Computed values

Task: estimate the r2SCAN meta-GGA result for tetragonal ZnCd2Si2O7 (P-42_1m, No. 113).
Answer: DOS effective mass of electrons mde 0.35 m0, smallest principal value of the conduction-band effective mass tensor 0.35 m0, maximum directional electron effective mass 0.37 m0, energy separation to the next conduction band at the CBM 3.08 eV, hole density-of-states effective mass 14.05 m0 and lowest hole effective mass in any crystal direction 3.90 m0

Q: What does r2SCAN meta-GGA give for orthorhombic Ga2ZnSiN4 (Pmn2_1, No. 31)?
A: The DOS effective mass of electrons mde is 0.26 m0, the smallest principal value of the conduction-band effective mass tensor is 0.25 m0, the maximum directional electron effective mass is 0.28 m0, the energy separation to the next conduction band at the CBM is 2.36 eV, the hole density-of-states effective mass is 1.65 m0 and the lowest hole effective mass in any crystal direction is 1.18 m0.

Q: What does r2SCAN meta-GGA give for Sr2CrOsO6 (R-3)?
A: The DOS effective mass of electrons mde is 3.03 m0, the smallest principal value of the conduction-band effective mass tensor is 1.83 m0, the maximum directional electron effective mass is 1.99 m0, the energy separation to the next conduction band at the CBM is 0.10 eV, the hole density-of-states effective mass is 4.49 m0 and the lowest hole effective mass in any crystal direction is 2.04 m0.

Task: estimate the r²SCAN+D3 result for orthorhombic antimony trichloride (Pnma, No. 62).
Answer: DOS effective mass of electrons mde 1.484 m0, smallest principal value of the conduction-band effective mass tensor 0.769 m0, maximum directional electron effective mass 2.292 m0, energy separation to the next conduction band at the CBM 0.53 eV, hole density-of-states effective mass 3.649 m0 and lowest hole effective mass in any crystal direction 2.274 m0

Task: estimate the r²SCAN+rVV10 result for monoclinic thallium selenite (C2/m, No. 12).
Answer: DOS effective mass of electrons mde 0.63 m0, smallest principal value of the conduction-band effective mass tensor 0.33 m0, maximum directional electron effective mass 1.29 m0, energy separation to the next conduction band at the CBM 0.33 eV, hole density-of-states effective mass 2.21 m0 and lowest hole effective mass in any crystal direction 0.72 m0

Task: estimate the r²SCAN+U+rVV10 result for orthorhombic MnLi2Br4 (Cmmm, No. 65).
Answer: DOS effective mass of electrons mde 3.54 m0, minimum CB to CB+1 separation ΔE_min around the CBM 0.49 eV, smallest principal value of the conduction-band effective mass tensor 0.70 m0, energy separation to the next conduction band at the CBM 0.63 eV, hole density-of-states effective mass 6.16 m0 and minimum energy spacing between the highest and second-highest valence bands near the band edge 0.01 eV

Task: estimate the r2SCAN meta-GGA result for orthorhombic zirconium diiodide (Pmn2_1, No. 31).
Answer: DOS effective mass of electrons mde 4.43 m0, smallest principal value of the conduction-band effective mass tensor 0.40 m0, energy separation to the next conduction band at the CBM 0.01 eV, hole density-of-states effective mass 1.23 m0, lowest hole effective mass in any crystal direction 0.74 m0 and mh* along the heaviest direction 0.97 m0

Q: What does r²SCAN+rVV10 give for orthorhombic ZrZnNI3 (Pmmn, No. 59)?
A: The DOS effective mass of electrons mde is 0.68 m0, the smallest principal value of the conduction-band effective mass tensor is 0.28 m0, the energy separation to the next conduction band at the CBM is 1.81 eV, the hole density-of-states effective mass is 3.29 m0, the lowest hole effective mass in any crystal direction is 0.31 m0 and the VB1–VB2 splitting at the VBM is 0.22 eV.